DFT results

normal spinel magnesium aluminate, interstitial copper atom by HSE06 hybrid DFT (remark: a lower state may be missing; less sure for a partly filled d or f shell; a charge may not be stable; the host's gap may be too narrow; this method missed its lab check) → (+2/+3) defect level above the top of the valence band 0.27 eV, (+2/+3) defect level below the bottom of the conduction band 6.91 eV
beta-gallium oxide (space group C2/m), tungsten dopant on a gallium site, direction-averaged, octahedral Ga position, defect charge +3, N_defect = 1 x 10^20 cm^-3, carrier scattering of phonons omitted by HSE06 (partly with r2SCAN force constants) + T-matrix and Boltzmann transport (remark: the same calculation in r2SCAN missed its lab check on dopants that give free carriers; the defect's scattering is probably a little low; the change in the bonds probably reaches beyond the atoms calculated) → κ_ph at T = 200 K 13.0 W/(m K), κ_ph at T = 400 K 7.70 W/(m K), κ_ph at T = 600 K 5.66 W/(m K)
gas-phase reaction InF2Cl → InF2 + Cl by a collision-limit estimate on CCSD(T)//PBE0-D3(BJ) (remark: not checked against measurements) → log10 of an upper bound on the high-pressure rate constant in s⁻¹ at 200 °C -21.8, log10 of an upper bound on the high-pressure rate constant in s⁻¹ at 300 °C -15.1, log10 of an upper bound on the high-pressure rate constant in s⁻¹ at 400 °C -10.4
180° domain wall on (100) in polar orthorhombic (Pca21) Hf0.5Zr0.5O2, with the tetragonal pattern reversed and the polar layers in register, cations ordered in planes that alternate along c, at -1% biaxial strain across the polar axis by DFT (PBEsol) (remark: not checked against measurements) → domain wall energy density 206.3 mJ/m², E_b for moving the whole wall by one step via oxygen crossing the cation plane 43.5 mJ/m², polarization difference across the wall, with oxygen crossing the cation plane 132.8 μC/cm2